{"formula": "α-cristobalite SiO2(101) surface with 4.9 single silanol groups per nm²", "case": "O atom (in C10H10O3Sc; bonded to 2 O) of the adsorbed product of the step O-Sc(C5H5)2* + O3 → O-Sc(C5H5)(C5H5O3)* (earlier: ScCp3 binds at O-H and loses Cp as CpH), θ = 0.61 nm⁻²", "xc": "HSE06 ΔSCF on r2SCAN+rVV10 geometries", "remark": "its lab check passed, but had no case like this; the product may have lower forms; less sure, as electrons probably drifted into a level that the hole pulls down", "core-level O 1s binding energy (from the vacuum level of the adsorbate-free surface, calibrated to one measured line) [eV]": 539.91, "core-level O 1s binding-energy shift (relative to the substrate's own line) [eV]": 1.96}
{"formula": "monoclinic ZrO2(-111) hydroxylated to 4.5 bridged OH groups/nm²", "case": "surface O atom (bonded to H and Zr, and to Al of the adsorbate; 0.2 Å above the adsorbate-free surface's top heavy atom) beside intact adsorbed AlMe2Cl, θ = 0.75 nm⁻²", "xc": "HSE06 ΔSCF on r2SCAN+rVV10 geometries", "remark": "its lab check passed, but had no case like this; partly dissociated, with a bond stretched by over 18%; a bond of the surface opens", "core-level O 1s binding energy (from the vacuum level of the adsorbate-free surface, calibrated to one measured line) [eV]": 536.41, "core-level O 1s binding-energy shift (relative to the substrate's own line) [eV]": 1.78}
{"formula": "non-crystalline HfO2 carrying 6.7 OH per nm² of surface", "case": "surface O atom (bonded to 2 H and Hf; donating an H bond to O; 1.2 Å below the adsorbate-free surface's top heavy atom) beside reacted GeCl4 (split into Cl3Ge (on O) and Cl (on Hf)), θ = 0.84 nm⁻²", "xc": "PBEsol ΔSCF on r2SCAN+rVV10 geometries", "remark": "its lab check passed, but had no case like this; one small patch, and a learned potential made the glass; other products may be lower", "core-level O 1s binding energy (from the vacuum level of the adsorbate-free surface, calibrated to one measured line) [eV]": 537.97, "core-level O 1s binding-energy shift (relative to the substrate's own line) [eV]": 3.46}
{"formula": "pristine (010) facet of β-phase Ga2O3", "case": "surface O atom (bonded to Ga, and to Si of the adsorbate; 0.7 Å above the adsorbate-free surface's top heavy atom) beside reacted SiF4 (split into F3Si (on Ga and O) and F (on Ga)), θ = 0.73 nm⁻²", "xc": "r2SCAN ΔSCF on r2SCAN+rVV10 geometries", "remark": "its lab check passed, but had no case like this; the surface is metastable, as it has a lower form; other products may be lower", "core-level O 1s binding energy (from the vacuum level of the adsorbate-free surface, calibrated to one measured line) [eV]": 538.07, "core-level O 1s binding-energy shift (relative to the substrate's own line) [eV]": 1.73, "initial-state part of the O 1s shift (relative to the substrate's own line) [eV]": 0.82, "final-state (screening) part of the O 1s shift (relative to the substrate's own line) [eV]": 0.91}
{"formula": "Mo(110)-(2×1) with 0.5 ML of O in threefold hollow sites", "case": "O atom (in C4H9O; bonded to C, and to 2 Mo of the surface) of reacted Hf(OtBu)4 (split into C12H27HfO3 (on O) and C4H9O (on Mo)), θ = 0.55 nm⁻²", "xc": "PBEsol ΔSCF on r2SCAN+rVV10 geometries", "remark": "its lab check passed, but had no case like this; other products may be lower", "core-level O 1s binding energy (from the Fermi level, calibrated to one measured line) [eV]": 530.99}
{"formula": "pristine wurtzite ZnO(10-10)", "case": "surface O atom (bonded to 3 Zn, and to Al of the adsorbate; 0.8 Å below the adsorbate-free surface's top heavy atom) beside the adsorbed product of the step AlMe2* → AlMe* + Me* (earlier: AlMe3 monomer dissociates at its bond to Me), θ = 0.75 nm⁻²", "xc": "PBEsol ΔSCF on r2SCAN+rVV10 geometries", "remark": "its lab check passed, but had no case like this; the product may have lower forms", "core-level O 1s binding energy (from the vacuum level of the adsorbate-free surface, calibrated to one measured line) [eV]": 536.20, "core-level O 1s binding-energy shift (relative to the substrate's own line) [eV]": 0.58}
{"formula": "Ru(0001), with a quarter layer of O in hcp hollows (2×2)", "case": "O atom (in C12H9Co2O6; bonded to C, and to Ru of the surface; O-C 1.24 Å, O-surface Ru 2.19 Å; one of 2 alike) of reacted dicobalt hexacarbonyl tert-butylacetylene (split into C12H9Co2O6 (on O and Ru) and H (on Ru)), coverage 0.57 per nm²", "xc": "RPBE ΔSCF on r2SCAN+rVV10 geometries", "remark": "its lab check passed, but had no case like this; other products may be lower", "core-level O 1s binding energy (from the Fermi level, calibrated to one measured line) [eV]": 530.88}
{"formula": "diamond(111) with a full monolayer of H, one on each top C", "case": "O atom (in OH; bonded to H, and to C of the surface) of reacted atomic O (turned into OH (with H from the slab, on C)), θ = 1.14 nm⁻²", "xc": "HSE06 ΔSCF on r2SCAN+rVV10 geometries", "remark": "other products may be lower", "core-level O 1s binding energy (from the vacuum level of the adsorbate-free surface, calibrated to one measured line) [eV]": 536.40}
{"formula": "amorphous HfO2 between TaN(001) electrodes with 4.8 more O per nm²", "case": "O atom (bonded to 1 Ta at 1.99 Å and 2 Hf at 2.11 to 2.34 Å; 2.6 Å from the defect's centre; 1.9 Å into the amorphous HfO2 from the electrode's outer plane) at O on N's site (0.9 Å outside the electrode's outer plane) in a stack", "xc": "PBEsol ΔSCF on r2SCAN geometries", "remark": "atoms' shifts narrowly missed their lab check; one small model of the interface; the stack has a lower, rebuilt form; the oxide's binding energies are probably too high", "core-level O 1s binding energy (from the Fermi level, calibrated to one measured line) [eV]": 530.30}
{"formula": "non-crystalline InGaZnO4 carrying 6.9 OH per nm² of surface", "case": "surface O atom (bonded to Ga and In, and to Ti of the adsorbate; 0.4 Å below the adsorbate-free surface's top heavy atom) beside the adsorbed product of the step O-Ti(NMe2)3* + H2O → O-Ti(NMe2)2(OH)* + HNMe2 (earlier: Ti(NMe2)4 binds at O-H and loses NMe2 as HNMe2), θ = 0.86 nm⁻²", "xc": "PBEsol ΔSCF on r2SCAN+rVV10 geometries", "remark": "its lab check passed, but had no case like this; one small patch, and a learned potential made the glass; the surface is metastable, as it has a lower form; the product may have lower forms", "core-level O 1s binding energy (from the vacuum level of the adsorbate-free surface, calibrated to one measured line) [eV]": 534.70, "core-level O 1s binding-energy shift (relative to the substrate's own line) [eV]": 0.05}
{"formula": "TiN(111), with a full layer of NH in the places of the next N", "case": "O atom (in HO2; bonded to H and O, and to Ti of the surface; donating an H bond to N) of reacted O3 (split into HO2 (with H from the slab, on Ti) and O (on Ti)), coverage 1.08 per nm²", "xc": "r2SCAN ΔSCF on r2SCAN+rVV10 geometries", "remark": "its lab check passed, but had no case like this; an idealized termination; other products may be lower", "core-level O 1s binding energy (from the Fermi level, calibrated to one measured line) [eV]": 532.64}
{"formula": "a-Al2O3 (7.2 F/nm²)", "case": "surface O atom (bonded to 2 Al, and to Si of the adsorbate; 1.9 Å below the adsorbate-free surface's top heavy atom) beside reacted SiHCl3 (split into Cl2HSi (on O) and Cl (on Al)), θ = 0.90 nm⁻²", "xc": "HSE06 ΔSCF on r2SCAN+rVV10 geometries", "remark": "its lab check passed, but had no case like this; one small patch, and a learned potential made the glass; the surface is metastable, as it has a lower form; other products may be lower", "core-level O 1s binding energy (from the vacuum level of the adsorbate-free surface, calibrated to one measured line) [eV]": 538.67, "core-level O 1s binding-energy shift (relative to the substrate's own line) [eV]": 0.95}